Simulation summary

Compound	System	Theory	Remark	Result
Hf₃Se₅Te	two-dimensional (2D) nanosheet, uniaxial Δa/a0 = -1.6%, with a the shortest lattice vector	HSE06@PBE	-	VBM depth below vacuum 5.58 eV
VSe₂	two-dimensional (2D) nanosheet, in the VS₂ lattice	GGA-PBEsol	doubtful	electronic DOS in a window of about ±0.2 eV centered on the Fermi energy 0.759 states/eV per atom